- Si(001)-2×1 with adsorbed H on all spectator sites, gain peak (mostly the Ge-H stretch of GeH bonded to Ge and two Si) in the infrared difference spectrum (after less before, reacting groups only, field normal to the surface, 20 cm-1 line width) of the step Cl* + H* → HCl(g) (with one atom from each of two neighbouring top atoms that aren't dimerised (GeH-Cl and GeH-H); each site atom also has an outer H), cell area 2.4 nm²: r2SCAN+rVV10 (remark: not checked against measurements; this method's intensities are noisy on Si and Ge, and weak ones by twofold or more; the product may have lower forms) IR intensity gained per cell (single-line equivalent at equal height) 49 km/mol
- amorphous SiO2 surface carrying 4.1 × 10¹⁴ OH/cm², gain peak (mostly the O-H stretch of weakly hydrogen-bonded OH bonded to Si; the lower in wavenumber of 2 such) in the infrared difference spectrum (after less before, reacting groups only, field normal to the surface, 20 cm-1 line width) of the step O-H* + HfCl4 → O-HfCl3* + HCl, cell area 1.5 nm²: r2SCAN+rVV10 (remark: not checked against measurements; one small patch, and a learned potential made the glass; the product may have lower forms) IR intensity gained per cell (single-line equivalent at equal height) 120 km/mol